Relaxed structures from a DFT study of SiH3SiH2 adsorbed on Si-terminated NiSi2(111) precovered with 8.7 Cl per nm²

They can include metastable forms and reference structures, such as a clean host or a free molecule. Learned potentials proposed many of the starting structures, and made any amorphous part.

A slab (Cl10H5Ni36Si74), relaxed in rev-vdW-DF2 with the first 54 atoms held:
125
Lattice="11.5344 0 0 -5.7672 9.9891 0 0 0 30" pbc="T T F"
Si 0 2.22 6
Si 3.845 2.22 6
Si 7.69 2.22 6
Si -1.922 5.55 6
Si 1.922 5.55 6
Si 5.767 5.55 6
Si -3.845 8.879 6
Si 0 8.879 6
Si 3.845 8.879 6
Ni 1.922 1.11 6.785
Ni 5.767 1.11 6.785
Ni 9.612 1.11 6.785
Ni 0 4.44 6.785
Ni 3.845 4.44 6.785
Ni 7.69 4.44 6.785
Ni -1.922 7.769 6.785
Ni 1.922 7.769 6.785
Ni 5.767 7.769 6.785
Si 0 0 7.57
Si 3.845 0 7.57
Si 7.69 0 7.57
Si -1.922 3.33 7.57
Si 1.922 3.33 7.57
Si 5.767 3.33 7.57
Si -3.845 6.659 7.57
Si 0 6.659 7.57
Si 3.845 6.659 7.57
Si 1.922 1.11 9.139
Si 5.767 1.11 9.139
Si 9.612 1.11 9.139
Si 0 4.44 9.139
Si 3.845 4.44 9.139
Si 7.69 4.44 9.139
Si -1.922 7.769 9.139
Si 1.922 7.769 9.139
Si 5.767 7.769 9.139
Ni 0 0 9.924
Ni 3.845 0 9.924
Ni 7.69 0 9.924
Ni -1.922 3.33 9.924
Ni 1.922 3.33 9.924
Ni 5.767 3.33 9.924
Ni -3.845 6.659 9.924
Ni 0 6.659 9.924
Ni 3.845 6.659 9.924
Si 0 2.22 10.709
Si 3.845 2.22 10.709
Si 7.69 2.22 10.709
Si -1.922 5.55 10.709
Si 1.922 5.55 10.709
Si 5.767 5.55 10.709
Si -3.845 8.879 10.709
Si 0 8.879 10.709
Si 3.845 8.879 10.709
Si 0.024 0.003 12.291
Si 1.949 3.333 12.27
Si 5.78 3.3 12.28
Si 9.619 3.312 12.289
Si -3.823 6.637 12.305
Si 0.033 6.645 12.307
Si 3.892 6.65 12.284
Si -1.884 9.981 12.29
Si 1.952 9.983 12.291
Ni 0.022 2.227 13.025
Ni 3.847 2.205 13.019
Ni 7.693 2.201 13.047
Ni 1.987 5.553 12.999
Ni -1.906 5.51 13.068
Ni 5.794 5.498 13.059
Ni -3.823 8.889 13.054
Ni 0.047 8.886 13.063
Ni 3.879 8.883 13.054
Si 9.631 1.128 13.813
Si 0.071 4.441 13.842
Si 5.791 7.725 13.769
Si -1.884 7.759 13.752
Si 1.938 1.119 13.88
Si 5.761 1.123 13.909
Si 3.881 4.4 13.93
Si 7.711 4.397 13.92
Si 1.964 7.759 13.852
Si 0.087 2.227 15.428
Si 3.792 2.193 15.404
Si 2.052 5.57 15.369
Si 7.675 2.186 15.485
Si 5.807 5.423 15.515
Si -1.783 5.511 15.516
Si -3.788 8.819 15.489
Si 0.114 8.894 15.529
Si 3.882 8.862 15.498
Ni 9.651 1.124 16.047
Ni -1.816 7.739 15.97
Ni 5.809 7.678 15.987
Ni 0.201 4.465 16.105
Ni 2.014 7.742 16.132
Ni 1.92 0.989 16.162
Ni 5.73 1.129 16.196
Ni 7.856 4.416 16.192
Ni 3.858 4.353 16.268
Si -1.666 3.305 16.913
Si -3.741 6.69 16.854
Si 0.083 6.663 16.948
Si -1.861 9.87 16.928
Si 5.721 9.862 16.865
Si 7.749 0.032 17.018
Si 3.941 6.604 16.992
Si 5.194 2.939 17.598
Si 1.947 4.022 17.573
Cl 1.776 1.984 18.229
Cl 7.044 3.867 18.258
Cl -3.748 6.839 18.918
Cl 5.511 9.732 18.936
Cl -1.443 3.314 18.987
Cl 4.43 6.611 19.012
Cl -0.352 6.839 18.965
Cl -2.107 9.606 18.968
Si 1.884 9.813 19.401
Cl 1.905 4.749 19.516
Cl 4.648 2.642 19.603
H 0.419 9.641 19.602
H 2.546 8.503 19.674
H 7.782 2.691 20.944
Si 8.337 1.318 21.082
H 9.814 1.35 21.264
H 7.723 0.675 22.288

A slab (Cl10H5Ni36Si74), relaxed in rev-vdW-DF2 with the first 54 atoms held:
125
Lattice="11.5344 0 0 -5.7672 9.9891 0 0 0 30" pbc="T T F"
Si 0 2.22 6
Si 3.845 2.22 6
Si 7.69 2.22 6
Si -1.922 5.55 6
Si 1.922 5.55 6
Si 5.767 5.55 6
Si -3.845 8.879 6
Si 0 8.879 6
Si 3.845 8.879 6
Ni 1.922 1.11 6.785
Ni 5.767 1.11 6.785
Ni 9.612 1.11 6.785
Ni 0 4.44 6.785
Ni 3.845 4.44 6.785
Ni 7.69 4.44 6.785
Ni -1.922 7.769 6.785
Ni 1.922 7.769 6.785
Ni 5.767 7.769 6.785
Si 0 0 7.57
Si 3.845 0 7.57
Si 7.69 0 7.57
Si -1.922 3.33 7.57
Si 1.922 3.33 7.57
Si 5.767 3.33 7.57
Si -3.845 6.659 7.57
Si 0 6.659 7.57
Si 3.845 6.659 7.57
Si 1.922 1.11 9.139
Si 5.767 1.11 9.139
Si 9.612 1.11 9.139
Si 0 4.44 9.139
Si 3.845 4.44 9.139
Si 7.69 4.44 9.139
Si -1.922 7.769 9.139
Si 1.922 7.769 9.139
Si 5.767 7.769 9.139
Ni 0 0 9.924
Ni 3.845 0 9.924
Ni 7.69 0 9.924
Ni -1.922 3.33 9.924
Ni 1.922 3.33 9.924
Ni 5.767 3.33 9.924
Ni -3.845 6.659 9.924
Ni 0 6.659 9.924
Ni 3.845 6.659 9.924
Si 0 2.22 10.709
Si 3.845 2.22 10.709
Si 7.69 2.22 10.709
Si -1.922 5.55 10.709
Si 1.922 5.55 10.709
Si 5.767 5.55 10.709
Si -3.845 8.879 10.709
Si 0 8.879 10.709
Si 3.845 8.879 10.709
Si -1.906 3.306 12.291
Si 1.947 3.333 12.285
Si 5.795 3.304 12.268
Si -3.826 6.64 12.285
Si 3.886 6.641 12.277
Si 0.036 6.651 12.309
Si -5.751 9.971 12.293
Si -1.884 9.979 12.307
Si 1.962 9.961 12.292
Ni 0.017 2.206 13.037
Ni 3.864 2.227 13.004
Ni 7.712 2.185 13.047
Ni 5.804 5.506 13.014
Ni 3.885 8.843 13.05
Ni -3.837 8.86 13.04
Ni -1.91 5.518 13.051
Ni 1.983 5.551 13.053
Ni 0.059 8.872 13.083
Si 1.951 1.102 13.81
Si 9.629 1.071 13.815
Si 0.057 4.436 13.772
Si -1.899 7.761 13.754
Si 5.776 1.124 13.88
Si 3.889 4.441 13.934
Si 7.707 4.399 13.885
Si 5.788 7.706 13.896
Si 1.979 7.755 13.925
Si 3.839 2.25 15.378
Si 5.858 5.449 15.393
Si 0.06 2.22 15.477
Si 7.719 2.208 15.468
Si -1.85 5.573 15.482
Si 2.056 5.58 15.51
Si 3.908 8.811 15.492
Si -3.841 8.884 15.483
Si 0.041 8.97 15.546
Ni 9.678 1.066 16.048
Ni 0.103 4.463 15.992
Ni -1.883 7.821 15.975
Ni 1.963 1.128 16.066
Ni 5.723 1.206 16.168
Ni 7.85 4.444 16.163
Ni 5.815 7.66 16.172
Ni 1.903 7.839 16.2
Ni 3.95 4.428 16.273
Si 3.833 0.01 16.943
Si -1.737 3.289 16.873
Si -3.725 6.733 16.933
Si -0.043 6.659 16.863
Si -5.708 9.945 16.934
Si 7.701 0.153 17.001
Si 1.957 3.346 16.979
Si 5.198 2.973 17.584
Si 4.52 6.304 17.607
Cl 7.026 3.908 18.226
Cl 2.739 7.392 18.271
Cl -1.609 3.134 18.947
Cl -0.227 6.539 18.926
Cl 1.611 3.585 19.008
Cl -3.473 6.766 18.985
Cl -2.063 9.635 18.974
Cl -5.654 9.937 19.011
Si 7.555 0.239 19.401
Cl 4.557 2.625 19.526
Cl 5.012 5.986 19.622
H 0.639 9.297 19.622
H 7.083 1.625 19.66
H 4.024 8.481 21.025
Si 3.319 9.787 21.127
H 10.048 0.917 21.328
H 2.392 9.749 22.304

A slab (Cl10H5Ni36Si74), relaxed in rev-vdW-DF2 with the first 54 atoms held:
125
Lattice="11.5344 0 0 -5.7672 9.9891 0 0 0 30" pbc="T T F"
Si 0 2.22 6
Si 3.845 2.22 6
Si 7.69 2.22 6
Si -1.922 5.55 6
Si 1.922 5.55 6
Si 5.767 5.55 6
Si -3.845 8.879 6
Si 0 8.879 6
Si 3.845 8.879 6
Ni 1.922 1.11 6.785
Ni 5.767 1.11 6.785
Ni 9.612 1.11 6.785
Ni 0 4.44 6.785
Ni 3.845 4.44 6.785
Ni 7.69 4.44 6.785
Ni -1.922 7.769 6.785
Ni 1.922 7.769 6.785
Ni 5.767 7.769 6.785
Si 0 0 7.57
Si 3.845 0 7.57
Si 7.69 0 7.57
Si -1.922 3.33 7.57
Si 1.922 3.33 7.57
Si 5.767 3.33 7.57
Si -3.845 6.659 7.57
Si 0 6.659 7.57
Si 3.845 6.659 7.57
Si 1.922 1.11 9.139
Si 5.767 1.11 9.139
Si 9.612 1.11 9.139
Si 0 4.44 9.139
Si 3.845 4.44 9.139
Si 7.69 4.44 9.139
Si -1.922 7.769 9.139
Si 1.922 7.769 9.139
Si 5.767 7.769 9.139
Ni 0 0 9.924
Ni 3.845 0 9.924
Ni 7.69 0 9.924
Ni -1.922 3.33 9.924
Ni 1.922 3.33 9.924
Ni 5.767 3.33 9.924
Ni -3.845 6.659 9.924
Ni 0 6.659 9.924
Ni 3.845 6.659 9.924
Si 0 2.22 10.709
Si 3.845 2.22 10.709
Si 7.69 2.22 10.709
Si -1.922 5.55 10.709
Si 1.922 5.55 10.709
Si 5.767 5.55 10.709
Si -3.845 8.879 10.709
Si 0 8.879 10.709
Si 3.845 8.879 10.709
Si -1.905 3.307 12.292
Si 1.941 3.331 12.286
Si 5.785 3.308 12.269
Si -3.828 6.637 12.291
Si 0.04 6.648 12.312
Si 3.883 6.642 12.279
Si -5.75 9.97 12.294
Si -1.887 9.973 12.306
Si 1.963 9.963 12.292
Ni 0.015 2.204 13.044
Ni 3.853 2.219 12.998
Ni 7.707 2.194 13.027
Ni 5.796 5.511 13.027
Ni 3.887 8.845 13.039
Ni -3.837 8.856 13.039
Ni -1.906 5.519 13.053
Ni 1.984 5.548 13.059
Ni 0.06 8.869 13.081
Si 1.945 1.094 13.826
Si 9.621 1.072 13.83
Si 0.059 4.433 13.785
Si -1.901 7.761 13.764
Si 5.776 1.123 13.868
Si 3.886 4.429 13.94
Si 7.707 4.403 13.884
Si 5.784 7.715 13.905
Si 1.987 7.756 13.94
Si 3.824 2.227 15.366
Si 7.709 2.228 15.442
Si 5.839 5.457 15.408
Si 0.053 2.2 15.492
Si -1.832 5.558 15.492
Si 2.068 5.569 15.531
Si 3.928 8.815 15.492
Si -3.837 8.87 15.491
Si 0.041 8.949 15.545
Ni 0.115 4.448 16.006
Ni -1.873 7.805 15.988
Ni 1.955 1.1 16.088
Ni 9.651 1.071 16.061
Ni 5.723 1.197 16.144
Ni 7.848 4.456 16.16
Ni 5.827 7.655 16.182
Ni 1.926 7.841 16.218
Ni 3.961 4.39 16.277
Si -1.736 3.283 16.897
Si -3.72 6.729 16.931
Si -0.019 6.658 16.885
Si 7.669 0.164 16.981
Si 1.964 3.32 16.992
Si -5.731 9.944 16.989
Si -1.92 9.988 16.961
Si 5.21 2.937 17.587
Si 4.64 6.198 17.694
Cl 7.035 3.898 18.204
Cl 2.848 7.343 18.255
Cl -0.18 6.571 18.949
Cl -1.594 3.244 18.968
Cl 1.655 3.507 19.032
Cl -3.534 6.792 19.012
Cl -1.93 9.613 18.996
Cl 7.596 0.321 19.058
Cl -5.75 9.971 19.066
Cl 4.667 2.608 19.578
Si 4.921 6.031 20.105
H 4.919 7.493 20.437
H 3.567 5.509 20.479
H 7.353 3.954 20.974
Si 6.515 5.045 21.538
H 7.404 6.131 22.048
H 5.721 4.5 22.682

A slab (Cl10H5Ni36Si74), relaxed in rev-vdW-DF2 with the first 54 atoms held:
125
Lattice="11.5344 0 0 -5.7672 9.9891 0 0 0 30" pbc="T T F"
Si 0 2.22 6
Si 3.845 2.22 6
Si 7.69 2.22 6
Si -1.922 5.55 6
Si 1.922 5.55 6
Si 5.767 5.55 6
Si -3.845 8.879 6
Si 0 8.879 6
Si 3.845 8.879 6
Ni 1.922 1.11 6.785
Ni 5.767 1.11 6.785
Ni 9.612 1.11 6.785
Ni 0 4.44 6.785
Ni 3.845 4.44 6.785
Ni 7.69 4.44 6.785
Ni -1.922 7.769 6.785
Ni 1.922 7.769 6.785
Ni 5.767 7.769 6.785
Si 0 0 7.57
Si 3.845 0 7.57
Si 7.69 0 7.57
Si -1.922 3.33 7.57
Si 1.922 3.33 7.57
Si 5.767 3.33 7.57
Si -3.845 6.659 7.57
Si 0 6.659 7.57
Si 3.845 6.659 7.57
Si 1.922 1.11 9.139
Si 5.767 1.11 9.139
Si 9.612 1.11 9.139
Si 0 4.44 9.139
Si 3.845 4.44 9.139
Si 7.69 4.44 9.139
Si -1.922 7.769 9.139
Si 1.922 7.769 9.139
Si 5.767 7.769 9.139
Ni 0 0 9.924
Ni 3.845 0 9.924
Ni 7.69 0 9.924
Ni -1.922 3.33 9.924
Ni 1.922 3.33 9.924
Ni 5.767 3.33 9.924
Ni -3.845 6.659 9.924
Ni 0 6.659 9.924
Ni 3.845 6.659 9.924
Si 0 2.22 10.709
Si 3.845 2.22 10.709
Si 7.69 2.22 10.709
Si -1.922 5.55 10.709
Si 1.922 5.55 10.709
Si 5.767 5.55 10.709
Si -3.845 8.879 10.709
Si 0 8.879 10.709
Si 3.845 8.879 10.709
Si -1.913 3.312 12.29
Si 1.954 3.322 12.304
Si 5.786 3.328 12.289
Si -3.829 6.637 12.293
Si 0.034 6.629 12.284
Si 3.88 6.658 12.279
Si -5.747 9.96 12.289
Si -1.9 9.968 12.306
Si 1.935 9.964 12.27
Ni 7.699 2.197 13.024
Ni 0.027 8.83 12.998
Ni 3.858 8.877 13.021
Ni 0.002 2.197 13.053
Ni 3.885 2.224 13.069
Ni -1.907 5.526 13.055
Ni 5.785 5.548 13.055
Ni 1.983 5.553 13.056
Ni -3.839 8.836 13.061
Si 1.948 1.081 13.751
Si 5.803 1.056 13.843
Si 0.052 4.443 13.755
Si 7.687 4.413 13.811
Si -1.897 7.749 13.846
Si 9.614 1.084 13.875
Si 3.893 4.44 13.931
Si 1.968 7.759 13.927
Si 5.752 7.757 13.921
Si 7.739 2.139 15.427
Si 0.044 8.774 15.364
Si 3.845 8.918 15.409
Si 3.944 2.115 15.515
Si 0.079 2.204 15.482
Si -1.876 5.543 15.494
Si 2.059 5.578 15.511
Si 5.803 5.558 15.507
Si -3.818 8.773 15.529
Ni 1.991 1.033 15.97
Ni 7.728 4.394 16.044
Ni 0.105 4.462 15.971
Ni 5.854 0.944 16.109
Ni -1.862 7.729 16.124
Ni 9.728 1.149 16.153
Ni 3.948 4.295 16.207
Ni 5.731 7.765 16.21
Ni 1.988 7.799 16.263
Si 1.935 3.224 16.849
Si -1.816 3.416 16.832
Si 5.933 3.134 16.931
Si -5.631 9.973 16.932
Si -3.79 6.586 17.03
Si 0.073 6.62 16.971
Si -1.882 9.935 16.95
Si 3.862 7.338 17.604
Si 1.331 9.627 17.569
Cl 8.795 0.783 18.216
Cl 3.944 5.272 18.271
Cl 3.547 0.372 18.95
Cl 1.716 3.171 18.907
Cl -1.717 3.566 18.902
Cl 0.276 0.209 18.986
Cl 6.117 3.049 19.009
Cl 0.132 6.252 19.011
Si 7.561 6.696 19.418
Cl 0.663 9.342 19.513
H 6.089 6.586 19.629
Cl 3.734 7.967 19.602
H -3.578 8.114 19.661
H 7.977 4.057 21.25
Si -3.053 5.456 21.189
H -1.568 5.483 21.279
H 7.922 6.215 22.355

A slab (Cl10Ni36Si72), relaxed in rev-vdW-DF2 with the first 54 atoms held:
118
Lattice="11.5344 0 0 -5.7672 9.9891 0 0 0 30" pbc="T T F"
Si 0 2.22 6
Si 3.845 2.22 6
Si 7.69 2.22 6
Si -1.922 5.55 6
Si 1.922 5.55 6
Si 5.767 5.55 6
Si -3.845 8.879 6
Si 0 8.879 6
Si 3.845 8.879 6
Ni 1.922 1.11 6.785
Ni 5.767 1.11 6.785
Ni 9.612 1.11 6.785
Ni 0 4.44 6.785
Ni 3.845 4.44 6.785
Ni 7.69 4.44 6.785
Ni -1.922 7.769 6.785
Ni 1.922 7.769 6.785
Ni 5.767 7.769 6.785
Si 0 0 7.57
Si 3.845 0 7.57
Si 7.69 0 7.57
Si -1.922 3.33 7.57
Si 1.922 3.33 7.57
Si 5.767 3.33 7.57
Si -3.845 6.659 7.57
Si 0 6.659 7.57
Si 3.845 6.659 7.57
Si 1.922 1.11 9.139
Si 5.767 1.11 9.139
Si 9.612 1.11 9.139
Si 0 4.44 9.139
Si 3.845 4.44 9.139
Si 7.69 4.44 9.139
Si -1.922 7.769 9.139
Si 1.922 7.769 9.139
Si 5.767 7.769 9.139
Ni 0 0 9.924
Ni 3.845 0 9.924
Ni 7.69 0 9.924
Ni -1.922 3.33 9.924
Ni 1.922 3.33 9.924
Ni 5.767 3.33 9.924
Ni -3.845 6.659 9.924
Ni 0 6.659 9.924
Ni 3.845 6.659 9.924
Si 0 2.22 10.709
Si 3.845 2.22 10.709
Si 7.69 2.22 10.709
Si -1.922 5.55 10.709
Si 1.922 5.55 10.709
Si 5.767 5.55 10.709
Si -3.845 8.879 10.709
Si 0 8.879 10.709
Si 3.845 8.879 10.709
Si 0.024 0 12.286
Si 1.944 3.327 12.276
Si 5.779 3.304 12.276
Si 9.621 3.312 12.286
Si -3.822 6.632 12.308
Si 0.03 6.645 12.306
Si 3.89 6.644 12.283
Si -1.889 9.984 12.287
Si 1.953 9.987 12.277
Ni 0.016 2.217 13.034
Ni 3.849 2.205 13.03
Ni 7.693 2.205 13.042
Ni 1.979 5.55 13.009
Ni 3.879 8.88 13.04
Ni -1.905 5.51 13.073
Ni 5.797 5.503 13.066
Ni -3.823 8.881 13.057
Ni 0.044 8.893 13.052
Si 9.624 1.125 13.847
Si 5.784 7.732 13.779
Si -1.879 7.759 13.756
Si 1.962 7.761 13.848
Si 1.936 1.113 13.89
Si 5.766 1.129 13.923
Si 0.066 4.43 13.861
Si 3.878 4.402 13.939
Si 7.713 4.393 13.938
Si 0.086 2.211 15.443
Si 3.796 2.188 15.421
Si 2.041 5.567 15.387
Si 7.682 2.194 15.46
Si 5.808 5.412 15.531
Si -1.781 5.495 15.532
Si -3.794 8.802 15.493
Si 0.094 8.893 15.479
Si 3.886 8.856 15.454
Ni -1.817 7.727 15.975
Ni 5.799 7.668 16
Ni 9.641 1.109 16.093
Ni 0.195 4.447 16.132
Ni 2 7.756 16.132
Ni 1.927 0.963 16.172
Ni 5.745 1.128 16.226
Ni 7.866 4.412 16.214
Ni 3.852 4.357 16.281
Si -3.742 6.686 16.864
Si 5.709 9.848 16.894
Si -1.84 9.855 16.937
Si 7.732 0.005 16.961
Si -1.661 3.285 16.975
Si 3.915 6.619 16.993
Si 0.082 6.666 16.953
Si 5.203 2.96 17.611
Si 1.946 3.999 17.594
Cl 1.806 1.948 18.228
Cl 7.046 3.888 18.277
Cl -3.762 6.891 18.923
Cl -1.469 3.256 19.05
Cl 4.263 6.724 19.034
Cl -0.262 6.874 18.981
Cl -1.938 9.625 18.989
Cl 5.527 9.739 18.962
Cl 4.648 2.679 19.609
Cl 1.881 4.677 19.552
